* YCuTe₂ (space group P2/m): derived from a calculation of effective masses (r2SCAN on HSE06+D3's structure, without spin-orbit coupling) contrast in directionality between electrons and holes from r²SCAN 2.3
* Th3P4-type Th₃Sb₄: hybrid DFT (HSE06) magnetic moment 0.00 μ_B/atom
* BaCu8As4 (space group I4/m): r2SCAN+rVV10 formation energy -0.28 eV per atom
* strontium disulfide (SrS₂) (space group I4/mcm): r2SCAN+D3 formation energy -1.67 eV per atom
* Na₂Sn₂O₃ (space group Pmn2₁): r2SCAN, averaged at 300 K average hole effective mass 0.50 m₀
* Nd3TaO7 (space group Cmcm): DFT (r2SCAN) mass per unit volume 7.63 g/cm³, E_hull (compound itself excluded from the hull) 7 meV atom⁻¹
* NaBaBiTe (space group P2₁/m): r2SCAN+rVV10 magnetic moment 0.00 μ_B/atom
* GaBF₄ (space group I4̄2m): r2SCAN+rVV10 formation energy -2.62 eV per atom
* ScZr2Co3 (space group P-3m1): DFT (r2SCAN) lowest plasma energy ħω_p over all polarisations 4.46 eV, imaginary part of the interband dielectric function averaged over 800–2500 nm 12.7
* YTeSe (space group P4/nmm): r2SCAN, from the optical spectrum free-carrier plasma energy 5.33 eV
* sodium trifluoroberyllate (NaBeF₃) (space group P2₁): r2SCAN+rVV10 V/N 11.5 Å³ per atom
* YThH₆ (space group Pm3̄): DFT (PBE) V/N 9.6 Å³ per atom
* Na₂MgSiO₄ (space group Pc): DD-r2SCANH computed band-gap energy 8.18 eV
* LiTiNb₂In₂ (space group P4/mmm): DFT (r2SCAN) formation energy -0.10 eV per atom
* ScCu₂Tl (space group Fm3̄m): DFT (r2SCAN) mass per unit volume 9.50 g/cm³, E_hull (compound itself excluded from the hull) 61 meV atom⁻¹, E_coh 3.63 eV per atom, total density of states (TDOS) at EF 0.33 per eV per atom
* Zr₂Ru₃Si (space group R3̄m): DFT (r2SCAN) frequency of the softest optical mode at the Brillouin-zone center -56 cm⁻¹, highest Γ-point phonon frequency without LO–TO splitting 426 cm⁻¹
* Tl₂PbMo₂O₈ (space group R3̄m): DFT (r2SCAN) magnetic moment 0.00 μ_B/atom
* Ra₃Pd₂PtCd₃ (space group P6̄2m): DFT (PBE) formation energy -0.44 eV per atom
* CdReCO6 (space group P-1): DFT (r2SCAN) (remark: without LO-TO splitting) highest Γ-point phonon frequency 1642 cm⁻¹
* spinel MgSc₂Te₄: hybrid DFT (HSE06) computed band-gap energy 1.13 eV
* Sn₂TeI₂ (space group R3̄m): DFT (r2SCAN) m*_DOS,e 0.34 m₀, electron effective mass in the lightest direction 0.22 m₀, electron effective mass in the heaviest direction 1.09 m₀, vertical energy gap from the conduction band edge to the next band up 0.42 eV, density of states effective mass of holes mdh 0.30 m₀, smallest principal effective mass of holes 0.24 m₀
* LuTiNbO6 (space group Cm): hybrid DFT (HSE06) E_hull (compound itself excluded from the hull) 21 meV atom⁻¹
* HgTl₃Bi (space group R3m): r2SCAN+rVV10 computed band-gap energy 0.00 eV
* FeNiPtGe (space group Pmmm): DFT (r2SCAN) spin polarization of the current (negative for minority spin) 0.0 %, min. plasma freq. over all directions 1.47 eV, maximum directional plasma frequency ωp,max 2.45 eV, ρλ 29.4 10⁻¹⁶ Ω m², best-axis resistivity scaling figure of merit ρ0 × λ 23.8 10⁻¹⁶ Ω m², resistivity–mean free path product along the least favorable axis 54.2 10⁻¹⁶ Ω m²
* potassium hydride (KH) (space group Fm3̄m): the Bethe-Salpeter equation (on r2SCAN's bands) BSE-calculated electron–hole binding energy of the lowest-lying spin-singlet exciton 1.083 eV, E(first bright exciton) − E(S1) 0.000 meV, total oscillator strength per unit volume of the lowest-energy bright exciton 12.27 per nm³, singlet–triplet exchange splitting of the lowest exciton 444.6 meV
* KBr₂F (space group Pmc2₁), gap: HSE06, wavelength: 589, thickness: 500: DFT (r2SCAN) computed EP at the smallest direct gap 0.00 eV
* YZn₆Ga₂ (space group P4/mmm): r2SCAN+rVV10 spin polarization of the current (negative for minority spin) 0.0 %, root-mean-square band velocity at EF 10.04 10⁵ m/s, min. plasma freq. over all directions 5.80 eV, ρλ 15.1 10⁻¹⁶ Ω m², best-axis resistivity scaling figure of merit ρ0 × λ 14.2 10⁻¹⁶ Ω m², resistivity–mean free path product along the least favorable axis 15.7 10⁻¹⁶ Ω m²
* NaMgBO₃ (space group C2/m): DFT (r2SCAN) electronic contribution to the dielectric constant 2.60, min. optical phonon freq. 76 cm⁻¹, wavenumber of the highest vibrational mode at the Brillouin zone center with TO–LO splitting 1418 cm⁻¹, 1/ε∞ − 1/ε_0 0.259
* Nb₃Au₂ (space group I4/mmm): DFT (PBEsol) lowest principal resistivity ρ_min at 300 K (phonon scattering only) 22.28 μΩ-cm, resistivity anisotropy ρ_max/ρ_min 1.50, electron-phonon resistivity at 77 K in the Ziman approximation 3.82 μΩ-cm, temperature coefficient of the phonon-limited resistivity at 300 K 0.36 % per K, Drude scattering time τ at 300 K 10.0 fs, DFT-PBEsol intraband plasma frequency 4.42 eV
* MoRuZn (space group P3̄m1): a learned potential, which relaxed it where DFT didn't MLIP-relaxed volume 14.51 Å³ per atom, ΔEf (MLIP-only relaxation) 0.044 eV per atom, energy above the convex hull after relaxation with a machine-learned potential alone 132 meV atom⁻¹
* SrCaP₂O₇ (space group C2): DFT (r2SCAN) (remark: without LO-TO splitting) highest Γ-point phonon frequency 1111 cm⁻¹
* Hf₄Al₃ (space group P6/mmm): DFT (r2SCAN) r2SCAN resistivity of a square wire of width 8 nm at 300 K 19.0 μΩ-cm